Compound; Symmetry; Case; Functional; Result; expt.
BeMg4S5; R3m; -; PET-OMat-S (machine-learned potential); ΔEf -1.3 eV/atom; -
GeSe2; R-3m; -; rev-vdW-DF2; mean atomic volume 23 A^3/atom; -
WO3; Pbcn; under uniaxial strain of +2.4% in the [001] direction; GGA-PBEsol; computed VBM–CBM gap 1.4 eV; unstrained WO3 (P21/c): band gap 2.6 eV (bulk)
Mn2CSb; P63/mmc; -; PET-OMat-S (machine-learned potential); ΔEf 0.1 eV/atom; -